Formula, System, Functional, Remark, Result
PtSSe (S-Pt-Se from the top) on SnS2 in the AbC BcA stacking, "stacking written from the bottom layer up, anion sites capitalized, lattice mismatch fully accommodated by strain", HSE06 on r2SCAN+rVV10 geometries, not checked against measurements, "E_VBM − E_vac (top-side vacuum, k at 0.41 of Γ→K) -6.951 eV; share of the VBM partial charge density in layer 1 from the bottom 3 %; share of the VBM partial charge density in layer 2 from the bottom 97 %; CBM energy at the M point referenced to the top-surface vacuum level -5.691 eV; layer 1 contribution to the CBM (layers counted from the bottom) 98 %; layer 2 contribution to the CBM (layers counted from the bottom) 2 %"
single PtS2 sheet on a polar monolayer Ga2Te3 substrate of the α-In2Se3 structure type, "(2×2)/(√3×√3)R30° supercell, polar layer strained to match, polarization pointing toward PtS2 on its tetrahedral side", optB86b-vdW, "not checked against measurements; rough, as the gap is nearly or fully closed", valence-band maximum (VBM) vs. vacuum above the slab -4.793 eV; conduction band minimum relative to the top vacuum level -4.774 eV
MoSe2-supported H-MoSTe layer (Te-Mo-S upward) in AbA BcB registry, "stacking written from the bottom layer up, anion sites capitalized, lattice mismatch fully accommodated by strain", LDA, not checked against measurements, valence-band maximum (VBM) vs. vacuum above the slab -6.188 eV; conduction band minimum relative to the top vacuum level -5.373 eV
a bilayer of GaSe-type Ga2SeTe (Se-Ga-Ga-Te from the bottom) on SnSe2 in AbC BccB stacking, "sites lettered from the bottom, anions in capitals, strained to a common lattice", LDA, "not checked against measurements; rough, as the gap is nearly or fully closed", valence-band maximum (VBM) vs. vacuum above the slab -5.007 eV; conduction band minimum relative to the top vacuum level -4.994 eV
antiparallel ZnBr2/PtSe2 heterobilayer (CdI2-type ZnBr2 on top) in AbC BaC stacking, "stacking written from the bottom layer up, anion sites capitalized, lattice mismatch fully accommodated by strain", rev-vdW-DF2, not checked against measurements, valence-band maximum (VBM) vs. vacuum above the slab -5.747 eV; conduction band minimum relative to the top vacuum level -4.405 eV
bilayer of GaSe-type GaInS2 (S-In-Ga-S from the bottom) on ZrS2 in AbC BccB stacking, "stacking written from the bottom layer up, anion sites capitalized, lattice mismatch fully accommodated by strain", r2SCAN+rVV10, not checked against measurements, "E_VBM − E_vac (top-side vacuum, k at 0.24 of Γ→K) -6.285 eV; share of the VBM partial charge density in layer 1 from the bottom 26 %; share of the VBM partial charge density in layer 2 from the bottom 74 %; CBM energy at the M point referenced to the top-surface vacuum level -4.853 eV; layer 1 contribution to the CBM (layers counted from the bottom) 99 %; layer 2 contribution to the CBM (layers counted from the bottom) 1 %"
a bilayer of HfSSe (Se-Hf-S from the bottom) on HfS2 in AbC BcA stacking, "sites lettered from the bottom, anions in capitals, strained to a common lattice", rev-vdW-DF2, not checked against measurements, valence-band maximum (VBM) vs. vacuum above the slab -5.828 eV; conduction band minimum relative to the top vacuum level -5.344 eV
bilayer of MoSiGeN4 (N-Ge-N-Mo-N-Si-N from the bottom) on WSi2N4 in AbBcBbA CaAbAaC stacking, "stacking written from the bottom layer up, anion sites capitalized, lattice mismatch fully accommodated by strain", HSE06 on r2SCAN+rVV10 geometries, not checked against measurements, valence-band maximum (VBM) at Γ vs. vacuum above the slab -4.965 eV; share of the VBM partial charge density in layer 1 from the bottom 99 %; share of the VBM partial charge density in layer 2 from the bottom 1 %; conduction band edge at K with respect to the vacuum level above the slab -3.635 eV; layer 1 contribution to the CBM (layers counted from the bottom) 0.00 %; layer 2 contribution to the CBM (layers counted from the bottom) 100 %